[HSE06 on r2SCAN+rVV10 geometries] wurtzite GaN with Mg on 12.5% of the cation sites and Zr on 12.5% of the cation sites, stress-free, one quasi-random Ga36Mg6Zr6N48 cell (remark: this method missed its lab check): calculated band gap (counting any defect levels) = 2.9 eV